DFT results

[DFT (PBEsol)] wurtzite GaN with Zn on 12.5% of the cation sites and compensating vacancies on 4.17% of the N sites, stress-free, one quasi-random Ga42Zn6N46 cell, uniform polarization reversal through the layered hexagonal structure (remark: not checked against measurements): ferroelectric switching barrier = 393.6 meV per formula unit, energy difference between the reversed and initial states at fixed dopant positions = 17.0 meV per formula unit
[ωB97M-V//ωB97X-D3(BJ)] gaseous Hf(NEtMe)3, name: tris(ethylmethylamido)hafnium: ΔE_relax (cation, neutral geometry → rearranged cation geometry) = -0.51 eV